Simulation summary

| crystal | symmetry | system | functional | remark | highest Γ-point phonon frequency [1/cm] |
|---|---|---|---|---|---|
| SrScAgTe3 | Cmcm | - | MACE-MPA-0+D3(BJ) (machine-learned potential) | without LO-TO splitting | 195 |
| Ti4GaSn | P-6m2 | - | PET-OMAD-S (machine-learned potential) | without LO-TO splitting | 305 |
| Sc3In2YN6 | P-3m1 | - | r²SCAN | without LO-TO splitting | 634 |
| MAX-phase Zr2InN | - | -0.75% strain applied along the [0001] axis | r²SCAN | without LO-TO splitting | 505 |
| Ta2Nb | P4/nmm | - | GAM | without LO-TO splitting | 213 |
| ordered TiTaSi0.25Ge0.75 | Amm2 | +1.2% (100) biaxial strain | MACE-MPA-0 (machine-learned potential) | without LO-TO splitting | 327 |
| ordered Sb2Se2Te0.5S0.5 | P2/m | -0.5% (001) biaxial strain | MACE-MPA-0+D3(BJ) (machine-learned potential) | without LO-TO splitting | 209 |
| AcCuOTe | P4/nmm | +2% (001) biaxial strain | r²SCAN+D4 | without LO-TO splitting | 391 |
| BiAlSe3 | R3m | - | HSE06+D3 | without LO-TO splitting | 329 |
| NiCuIn4 | P4/mmm | - | PBEsol | without LO-TO splitting | 196 |
| Sc3CoIn2 | P4/mmm | +2.4% equibiaxial strain in (110), other strain components zero | PET-OMat-S (machine-learned potential) | without LO-TO splitting | 256 |
| Cu3SbTe4 | I-42m | - | PET-OMAD-S (machine-learned potential) | without LO-TO splitting | 187 |
| Rb2NaCaF6 | Fm-3m | under an applied pressure of 9 GPa | HSE06 | without LO-TO splitting | 510 |
| germanium ditelluride | Pbcn | - | r²SCAN | without LO-TO splitting | 163 |
| Ti3InZn2 | P4/mmm | - | PBEsol | without LO-TO splitting | 249 |
| HfZrGe | P4/nmm | - | PET-OMAD-S (machine-learned potential) | without LO-TO splitting | 273 |